| Formula | Space group | System | Theory | Volume [Å³/atom] |
|---|---|---|---|---|
| 3R-NbS2 | - | at p = 4 GPa | DFT-LDA | 17 |
| ZrAgGe2 | P4/nmm | - | DFT (PBEsol) | 18 |
| Pd2In3 | P63/mmc | - | PET-OMat-S (machine-learned potential) | 22 |
| Ga2Al4As5P | P3m1 | - | DFT (PBEsol) | 22 |
| MgYPd4SnPb | C2/m | at p = 20 GPa | PET-OMat-S (machine-learned potential) | 16 |
| Cu2SnTe3 | Cmc21 | (001) in-plane biaxial strain of -1% | MACE-MPA-0 (machine-learned potential) | 29 |
| BiAs2PSe2Te4 | Pm | - | r²SCAN+rVV10 | 28 |
| Ir2CuAl4 | R-3m | - | DFT (PBEsol) | 15 |
| Ga8P4As3Sb | P3m1 | +2% uniaxial strain parallel to [11-20] | DFT (PBEsol) | 22 |
| MgCd3Zn6S10 | Pm | - | DFT (PBEsol) | 21 |
| TaRh | P21/m | - | PET-OMat-S (machine-learned potential) | 16 |
| ScZr2Rh4Zn | R-3m | (11-20) in-plane biaxial strain of +3% | DFT (PBEsol) | 16 |